Computed values

We ran one-shot HSE06 on r2SCAN+rVV10 orbitals and geometries on an isolated slab with 6 metal-atom layers built from bulk ferroelectric Pca21 ZrO2 in the (011) orientation (polar axis along c, 1×2 supercell, 1 O²⁻ transferred from the negative to the positive surface per 76 Å²) (remark: this method missed its lab check; the k-mesh can miss a band edge) and found that its ionization energy from the bulk VBM at the positive polar surface is 7.13 eV and its ionization energy from the bulk VBM at the negative polar surface is 6.83 eV.